compound & method & remark & result \\
\hline
YPd3(110)/Ni3N(0001) interface & r2SCAN+rVV10 & - & work of separation 3.42 J m-2; smallest cross-interface atomic separation 2.36 Å; contact potential -0.821 eV \\
Ag(111)/Co2FeAl(111) interface, lattice match 4 & r2SCAN+rVV10 & - & work of separation 2.81 J m-2; smallest cross-interface atomic separation 2.56 Å; contact potential 0.301 eV \\
Si3Ge(110) [diamond structure (100)]/MoSe2(0001) interface & r2SCAN+rVV10 & - & work of separation 0.356 J m-2; smallest cross-interface atomic separation 2.50 Å; interface dipole (ID) 0.393 eV \\
I4/mmm TiH2(101) on Im-3m W(110) & r2SCAN+rVV10 & - & work of separation 3.83 J m-2; smallest cross-interface atomic separation 1.88 Å; contact potential -0.885 eV \\
Pt2B(10-10)/ScAl3N4(010) [wurtzite (11-20)] interface & r2SCAN+rVV10 & this method failed a lab check: work of separation & work of separation 3.18 J m-2 \\
KCl(100)/SnTe(100) interface, lattice match 2 & r2SCAN+rVV10 & - & work of separation 0.236 J m-2; smallest cross-interface atomic separation 3.18 Å; interface dipole (ID) -0.531 eV \\
P-4m2 AlInAs2(100) [zincblende (110)] on Pnma BaCu2S2(001) & r2SCAN+rVV10 & - & work of separation 1.19 J m-2; smallest cross-interface atomic separation 2.20 Å; interface dipole (ID) -0.0739 eV \\
P-6m2 WN(10-10) on I41/a NbO2(100) & r2SCAN+rVV10 & this method failed a lab check: work of separation & work of separation 1.29 J m-2 \\
P4/mmm TlAlF4(001) on R-3c Al2O3(11-23) & r2SCAN+rVV10 & - & work of separation 0.781 J m-2; smallest cross-interface atomic separation 1.69 Å; interface dipole (ID) -2.12 eV \\
YAg(110)/TiSi2(111) (Fddd) interface & r2SCAN+rVV10 & - & work of separation 2.41 J m-2; smallest cross-interface atomic separation 2.55 Å; contact potential -1.17 eV \\
cubic CdS(111)A/Ag2BaSnSe4(010) interface & r2SCAN+rVV10 & - & work of separation 0.648 J m-2; smallest cross-interface atomic separation 2.50 Å; interface dipole (ID) -0.412 eV \\
P4/nmm NdOCl(001) on F-43m InP(110) & r2SCAN+rVV10 & - & work of separation 0.445 J m-2; smallest cross-interface atomic separation 2.75 Å; interface dipole (ID) -0.0152 eV \\
I41/amd MoB(001) on R-3m Bi(0001) & r2SCAN+rVV10 & - & work of separation 1.03 J m-2; smallest cross-interface atomic separation 2.46 Å; contact potential 0.550 eV \\
R-3m RbTbS2(10-11) on P42/mnm SnO2(100) & r2SCAN+rVV10 & - & work of separation 0.655 J m-2; smallest cross-interface atomic separation 2.34 Å; interface dipole (ID) -2.14 eV \\
P4/mbm Ta3B2(100) on Fm-3m TiN(100) & r2SCAN+rVV10 & - & work of separation 2.75 J m-2; smallest cross-interface atomic separation 2.17 Å; contact potential 0.909 eV \\
Co2MnSi(111)/Ni3Sn4(20-1) interface & r2SCAN+rVV10 & - & work of separation 3.68 J m-2; smallest cross-interface atomic separation 2.35 Å; contact potential -0.397 eV \\
I4/mmm In(110) on P-6m2 InSe(0001) & r2SCAN+rVV10 & this method failed a lab check: work of separation & work of separation 0.310 J m-2 \\
CaO(100)/CuAlTe2(110) interface & r2SCAN+rVV10 & - & work of separation 0.545 J m-2; smallest cross-interface atomic separation 1.74 Å; interface dipole (ID) -1.68 eV \\
CeO2(111)/Ge(111) interface & r2SCAN+rVV10 & - & work of separation 2.05 J m-2; smallest cross-interface atomic separation 1.80 Å; interface dipole (ID) -0.0282 eV \\
C2/m NbTe2(20-1) on Fm-3m AgBr(111) & r2SCAN+rVV10 & this method failed a lab check: work of separation & work of separation 0.372 J m-2 \\
Ia-3 Mg3P2(110) on I4/mcm BaTe2(112) & r2SCAN+rVV10 & - & work of separation 0.692 J m-2; smallest cross-interface atomic separation 2.53 Å; interface dipole (ID) 0.413 eV \\
Ti6O(0001)/BaSi2O5(100) interface & r2SCAN+rVV10 & this method failed a lab check: work of separation & work of separation 0.657 J m-2 \\
VRh3(110)/perovskite CaSnO3(010) interface, lattice match 2 & r2SCAN+rVV10 & this method failed a lab check: work of separation & work of separation 2.92 J m-2 \\
CuBSe2(110)/Bi2Se3(0001) interface & r2SCAN+rVV10 & - & work of separation 0.242 J m-2; smallest cross-interface atomic separation 3.32 Å; interface dipole (ID) -0.160 eV \\
Si(100)/BaMoO4(001) interface & r2SCAN+rVV10 & - & work of separation 0.976 J m-2; smallest cross-interface atomic separation 1.75 Å; interface dipole (ID) 1.43 eV \\
CuAl(001)/LuMg(100) interface & r2SCAN+rVV10 & - & work of separation 3.46 J m-2; smallest cross-interface atomic separation 2.53 Å; contact potential 1.22 eV \\
Pd(100)/Pb2ZrTiO6(110) [perovskite (100)] interface & r2SCAN+rVV10 & this method failed a lab check: work of separation & work of separation 1.47 J m-2 \\
Sn(110)/Nb3Se4(10-10) interface & r2SCAN+rVV10 & - & work of separation 1.24 J m-2; smallest cross-interface atomic separation 2.80 Å; contact potential 0.868 eV \\
BaMoO4(101)/CdP2(100) interface & r2SCAN+rVV10 & - & work of separation 0.420 J m-2; smallest cross-interface atomic separation 2.29 Å; interface dipole (ID) -1.75 eV \\
TlBiS2(10-14)/NaBr(100) interface & r2SCAN+rVV10 & - & work of separation 0.473 J m-2; smallest cross-interface atomic separation 2.87 Å; interface dipole (ID) -0.0195 eV \\
AlP(111)A/Ag3PSe4(010) interface & r2SCAN+rVV10 & - & work of separation 1.11 J m-2; smallest cross-interface atomic separation 2.40 Å; interface dipole (ID) -0.403 eV \\
P21/m TiS3(001) on P42/mnm TiO2(100) & r2SCAN+rVV10 & - & work of separation 0.251 J m-2; smallest cross-interface atomic separation 3.05 Å; interface dipole (ID) -0.233 eV \\